PdAsSe [Pbcn] was studied in r²SCAN+rVV10, where its mass density equals 6.80 g/cc, its decomposition energy (negative if stable) equals 52 meV/atom and its cohesive energy (E_coh) equals 3.75 eV atom⁻¹. In the lab, PdAsSe (kalungaite, Pa-3) shows a density of 7.59 g/cm³ (calculated from X-ray cell, natural mineral).
Within HSE06, trigonal LiCaAlBi₂ [P3m1] is found to have a mass density of 5.82 g/cc and a decomposition energy (negative if stable) of 40 meV/atom.
Within r²SCAN, MgCd2S3 [Cmc21] is found to have a mass density of 3.91 g/cc, a decomposition energy (negative if stable) of 8 meV/atom and a cohesive energy (E_coh) of 3.21 eV atom⁻¹.
tetragonal Ag₂MgSiSe₄ [I4̄] was studied in r²SCAN, where its mass density equals 4.84 g/cc, its decomposition energy (negative if stable) equals 16 meV/atom and its cohesive energy (E_coh) equals 3.40 eV atom⁻¹.
monoclinic LiBe₅NOF₁₂ [C2] was studied in r²SCAN+D3, where its mass density equals 1.41 g/cc and its decomposition energy (negative if stable) equals 48 meV/atom.
Within r²SCAN+rVV10, cubic ScIr₂Ga [Fm3̄m] is found to have a mass density of 13.95 g/cc, a decomposition energy (negative if stable) of -23 meV/atom, a cohesive energy (E_coh) of 6.48 eV atom⁻¹ and a N(E_F) of 0.08 per eV per atom.
Within r²SCAN, Li2TaIrTe4 [P-3m1] (no spin) is found to have a mass density of 8.15 g/cc, a cohesive energy (E_coh) of 3.96 eV atom⁻¹ and a N(E_F) of 0.181 per eV per atom.
trigonal Li₂ThP₂ [P3̄m1] was studied in r²SCAN+rVV10, where its mass density equals 4.97 g/cc, its decomposition energy (negative if stable) equals -25 meV/atom and its cohesive energy (E_coh) equals 4.55 eV atom⁻¹.